Calculations on a Sb_W center in WAlO₄ (C2/m) (substituted fraction x = 1/6) with optB88-vdW yield a calculated largest spacing between adjacent energy levels near the Fermi level of 1.301 eV and a calculated HOMO-LUMO gap of 0.000 eV.
With LAK, we obtain for Br substituting for S (site 3 of 3) in Ag2PbGeS4 (Ama2) (12.5% Br) a total spin magnetic moment of the cell of 1 μB and a largest atomic spin magnetic moment of 0.284 μB.
Calculations on a V_Mg⁰ center in MgScIr₄Ga₂ (P4/mmm) (32-atom supercell, referenced to the pure elements) with DFT (PBEsol) yield an E_form of 2.83 eV.
Calculations on BiIn2GaS6 (P21/m) with HSE06 hybrid DFT yield a calculated energy band gap of 2.70 eV.